Simulation summary

Formula & Symmetry & System & experiment & Theory & Remark & Calculated bandgap [eV] \\
\hline
Pb5STe4 & I4/mmm & -1% biaxial strain in the (001) plane & - & HSE06 & - & 0.6 \\
Janus PtSSe & P3m1 & P3m1 order with 100% unlike pairs & - & rev-vdW-DF2 & - & 0.0 \\
Hf₂Ti₃C₂N₃ & R3m & - & - & r2SCAN & - & 0.0 \\
NbScBa₂O₆ & P4/mmm & with the lattice vectors of Sr₂ScNbO₆ & - & rSCAN & - & 0.8 \\
CdTe & - & - & band gap = 1.4 eV (zincblende) & HSE06 & - & 1.4 \\
SnEuNAs & P3m1 & - & - & PBE & - & 0.0 \\
Al₂YSi₂ & P3̄m1 & under uniaxial strain of -1.2% in the [11̄00] direction & unstrained Al2YSi2 (CaAl2Si2 type, P-3m1): band gap = 0 eV (a metal, no gap) & PW91 & - & 0.0 \\
Sn₂Si₃CGe₄ & R3m & (0001) plane strained biaxially by +3% & - & LAK & - & 0.0 \\
Zn₂CdMgS₄ & Pm & with the lattice vectors of MgCdZn₂Se₄ & - & GLLB-SC & - & 2.8 \\
GaAs & - & applied [110]–[001] shear of +6.75% & unstrained GaAs (zincblende, F-43m): band gap = 1.5 eV & GW (G0W0@PBE) & - & 0.3 \\
Mo₃WS₆Se₂ & P3m1 & - & - & PBE & - & 0.4 \\
Ga₃As₂Sb & Pm & - & - & r²SCAN0 & doubtful: the step to a band edge, which was taken from another method's bands, may not hold here & 0.0 \\